Calculations on LaGaSiN (P4/nmm) with DFT-HSE06 yield a density of states within about 0.2 eV of the Fermi level of 0.322 states/eV per atom.
Calculations on AuCu2In (I-4m2) with optB88-vdW yield a density of states within about 0.2 eV of the Fermi level of 0.306 states/eV per atom and a mean Fermi velocity of 10.35 10⁵ m/s.
With DFT-r2SCAN, we obtain for Co2ZrGe2 (cobalt zirconium germanide) (I4/mmm) (under biaxial strain of -0.8% in the (110) plane) a density of states within about 0.2 eV of the Fermi level of 0.532 states/eV per atom, an energy relative to the unstrained cell of 2.020 meV/atom and a mean in-plane stress, positive in tension of -2.914 GPa.
Calculations on ZrCoAl5 intermetallic (P4/mmm) with r2SCAN-L yield a density of states within about 0.2 eV of the Fermi level of 0.315 states/eV per atom.
Calculations on Zr4CN3 (Cmmm) with DFT-HSE06 yield a density of states within about 0.2 eV of the Fermi level of 0.241 states/eV per atom.
Calculations on Ti2NiPdGa2 intermetallic (P-6m2) (pressurized to 12 GPa) with HSEsol yield a density of states within about 0.2 eV of the Fermi level of 0.424 states/eV per atom.
Calculations on CaRuNiO6 (calcium ruthenium nickel oxide) (P312) (using the BaRuNiO6 cell parameters) with LDA+U yield a density of states within about 0.2 eV of the Fermi level of 0.465 states/eV per atom, a spin polarisation near the Fermi level of 62.64 % and a largest spin moment on one atom of 0.983 μB.
Calculations on Li2Zn3Al intermetallic (R-3m) with DFT-r2SCAN yield a density of states within about 0.2 eV of the Fermi level of 0.258 states/eV per atom, a Drude plasma energy (mean over directions) of 5.845 eV, a Drude plasma energy (in the basal plane) of 5.810 eV, a Drude plasma energy (along c) of 5.915 eV, a resistivity times mean free path, ρλ (mean over directions) of 13.84 10⁻¹⁶ Ω m² and a resistivity times mean free path, ρλ (in the basal plane) of 13.97 10⁻¹⁶ Ω m².
Calculations on SrCuIn3 intermetallic (I4mm) with DFT-HSE06 yield a density of states within about 0.2 eV of the Fermi level of 0.347 states/eV per atom.
Calculations on Ge2Si2TiZr (C2/m) with DFT-HSE06 yield a density of states within about 0.2 eV of the Fermi level of 0.378 states/eV per atom.
With r2SCAN+SOC, we obtain for ZrRh intermetallic (Pnma) a density of states within about 0.2 eV of the Fermi level of 0.480 states/eV per atom.
Calculations on cubic perovskite BaNbO3 (pressurized to 15 GPa) with PBEsol+SOC yield a density of states within about 0.2 eV of the Fermi level of 0.223 states/eV per atom.
Calculations on LaPb2 intermetallic (I4_1/amd) with DFT-r2SCAN yield a density of states within about 0.2 eV of the Fermi level of 0.527 states/eV per atom.
Calculations on HfTaNbC2 (hafnium tantalum niobium carbide) (Imm2) (under biaxial strain of -1% in the (001) plane) with DFT (LDA) yield a density of states within about 0.2 eV of the Fermi level of 0.288 states/eV per atom.
With SCAN, we obtain for Pt2CuAl5 (Pm) (on the lattice of Ni2CuAl5) a density of states within about 0.2 eV of the Fermi level of 0.268 states/eV per atom.
Calculations on AgAu2Al intermetallic (Cm) with DFT-r2SCAN yield a density of states within about 0.2 eV of the Fermi level of 0.224 states/eV per atom, a mean Fermi velocity of 10.01 10⁵ m/s, a Drude plasma energy (mean over directions) of 6.627 eV and a resistivity times mean free path, ρλ (mean over directions) of 12.96 10⁻¹⁶ Ω m².
Calculations on L12 Pt3Sn (under biaxial strain of -2% in the (001) plane) with MS0 yield a density of states within about 0.2 eV of the Fermi level of 0.288 states/eV per atom, a mean Fermi velocity of 3.481 10⁵ m/s, an energy relative to the unstrained cell of 14.34 meV/atom and a mean in-plane stress, positive in tension of -6.964 GPa.
With WC, we obtain for Y2AuGe (yttrium gold germanide) (Amm2) a density of states within about 0.2 eV of the Fermi level of 0.490 states/eV per atom and a mean Fermi velocity of 3.436 10⁵ m/s.
With DFT-PBEsol, we obtain for MoSi2-type Zr2Pd (I4/mmm) (+3% shear strain between [110] and [001]) a density of states within about 0.2 eV of the Fermi level of 0.672 states/eV per atom, a mean Fermi velocity of 4.267 10⁵ m/s, an energy relative to the unstrained cell of 3.693 meV/atom and a shear stress of 2.028 GPa.
Calculations on C3NNb4 (P4/mmm) with DFT-r2SCAN yield a density of states within about 0.2 eV of the Fermi level of 0.385 states/eV per atom.
With DFT (LDA), we obtain for La2Ir2Zn intermetallic (Immm) (using the La2Ni2Zn cell parameters) a density of states within about 0.2 eV of the Fermi level of 0.719 states/eV per atom.
Calculations on HfSnSe4 (hafnium tin selenide) (C2/m) with BEEF-vdW yield a density of states within about 0.2 eV of the Fermi level of 0.262 states/eV per atom.
Calculations on CGe5Si2 (P3m1) with DFT-PBEsol yield a density of states within about 0.2 eV of the Fermi level of 0.093 states/eV per atom.
Calculations on BaPdTe2 (barium palladium telluride) (I-4m2) with DFT-HSE06 yield a density of states within about 0.2 eV of the Fermi level of 0.283 states/eV per atom and a mean Fermi velocity of 5.359 10⁵ m/s.